DFT results

Heusler AlTaRu2
functional: SCAN
average volume per atom: 14.4 A^3/atom

SnS2, 2D sheet, in-plane ε_xx = ε_yy = +1.5%
functional: DFT-PBEsol
hole effective mass (harmonic mean over directions): 0.471 m₀
E(ε) − E(0): 4.606 meV per atom
mean in-plane 2D stress (positive = tensile): 1.287 N/m

SnGeTe2, sheet
functional: DFT-PBEsol
remark: without LO-TO splitting
highest phonon wavenumber at q = 0 (without LO–TO splitting): 184 cm^-1

NbMoN2 in P3m1, No. 156
functional: DFT-PBEsol
average volume per atom: 10.2 A^3/atom

TiMo2ReTe8 in P-6m2, at 2 GPa
functional: rev-vdW-DF2
volumetric change: -4.925 %

YFe2Si2 in I4/mmm, -1% biaxial strain in the (001) plane
functional: DFT-PBEsol
average volume per atom: 14.4 A^3/atom

antiperovskite Co3SnC, (001)-plane biaxial strain: +2.4%, cell clamped out of plane
functional: DFT-PBE
mean nearest-neighbor separation: 2.105 angstrom
minimum first-shell distance around Co: 1.921 angstrom
maximum distance from Co to its first-shell neighbors: 1.967 angstrom

westerveldite (FeAs), -3% equibiaxial strain in (001)
functional: DFT-PBEsol
remark: doubtful
electronic density of states near the Fermi level (within about 0.2 eV): 0.291 states/eV per atom
E(ε) − E(0): 24.22 meV per atom